Computed values

compound; case; theory; remark; result
amorphous SiO₂ after drying, with 1.4 free OH/nm² and exposed, strained Si centers; "C atom (in CH3; bonded to 3 H, and to Si of the surface) of reacted AlMe3 (split into C2H6Al (on O) and CH3 (on Si)), adsorption density 0.69 nm⁻²"; HSE06 ΔSCF on r²SCAN+rVV10 geometries; "not checked against measurements; one small patch, and a learned potential made the glass; the surface is metastable, as it has a lower form; other products may be lower"; C 1s core-level shift with respect to C bound to 3 H and Al in gaseous TMA 1.01 eV
fluorinated monoclinic HfO2(-111), with 18.3 F per nm²; "C atom (bonded to H and 2 C; one of 3 alike) of intact adsorbed pyridine, coverage 0.76 per nm²"; HSE06 ΔSCF on r²SCAN+rVV10 geometries; "not checked against measurements; the surface is metastable, as it has a lower form; a bond of the surface opens"; core-level C 1s binding-energy shift (relative to C bonded to H and 2 C in gaseous pyridine, 1.39 and 1.39 Å from its heavy neighbours) 0.71 eV
OH/H-terminated Si(100)-(2×1) (one of each per dimer, all OH on the same side of the dimer row); "C atom (in C9H24HfN3; bonded to 3 H and C; one of 3 alike) of the adsorbed product of the step O-H* + Hf(NEtMe)4 → O-Hf(NEtMe)3* + HNEtMe, adsorption density 0.85 nm⁻²"; HSE06 ΔSCF on r²SCAN+rVV10 geometries; "not checked against measurements; the product may have lower forms"; carbon 1s core-electron binding energy shift (ΔCEBE) from the C site with 3 H and one C as bonded neighbours in an isolated TEMAH molecule -0.73 eV
clean Ru(0001); "C atom (bonded to 2 H and 2 C; one of 2 alike) of intact adsorbed BuOH, adsorption density 0.99 nm⁻²"; PBEsol ΔSCF on r²SCAN+rVV10 geometries; not checked against measurements; core-level C 1s binding-energy shift (relative to C bonded to 2 H and 2 C in gaseous BuOH, 1.52 and 1.52 Å from its heavy neighbours, after adding the adsorbate-free surface's work function) -0.77 eV